We ran GGA-PBEsol on SnTi2Se6 in C2/m and found that its calculated band gap is 0.00 eV. We ran LDA on AgPN2 in I-42d and found that its average volume per atom is 10.7 Å^3/atom. We ran GGA-PBEsol on tetragonal Ag1 Au1 In1 Sn1 in P4_2/mmc and found that its average volume per atom is 20.4 Å^3/atom. We ran B3PW91 on hexagonal Cl2 F1 Y1 in P6_3/mmc (lattice fixed to that of YFBr2) and found that its calculated band gap is 6.43 eV. When Sr2ZnCdO2S2 in Cm is calculated with SevenNet-0 (machine-learned potential), the modulus of rigidity (Hill average) is 26.50 GPa, the Hill-averaged Young's modulus is 68.97 GPa, the Poisson's ratio (Voigt–Reuss–Hill average) is 0.301, the polycrystalline longitudinal elastic wave velocity v_l is 4.632 km/s, the polycrystalline transverse sound velocity is 2.471 km/s and the elastic-constant Debye temperature T_D is 295.7 K. When double perovskite MgLa2GeO6 (under 15 GPa) is calculated with G0W0+BSE, the RI at 589 nm (incl. excitons) is 2.083. We ran GGA-PBEsol on tetragonal Ga2 In1 Zr1 in I-4m2 and found that its N(E) within ~0.2 eV of E_F is 0.281 states/eV per atom, its Fermi-surface average of v_F is 7.442 10⁵ m/s, its modulus of rigidity (Hill average) is 68.55 GPa, its Hill-averaged Young's modulus is 168.1 GPa, its second-order elastic constant C11 is 173.3 GPa and its second-order elastic constant C12 is 98.77 GPa. We ran LDA on orthorhombic Mn1 O6 Pd2 Pt1 in Cmmm and found that its net magnetic moment μ is 0.42 μB per atom.